Calculated properties

Formula	Symmetry	System	Functional	Result
MnCu7	I4/mmm	on the lattice of MnPt7	PBEsol+DMFT	largest long-lived d-shell local moment in the paramagnetic state 3.839 Bohr magnetons; largest instantaneous d-shell magnetic moment 3.917 Bohr magnetons
PbMgAsO4F	C2/c, monoclinic	-	r2SCAN	average volume per atom 13 A^3/atom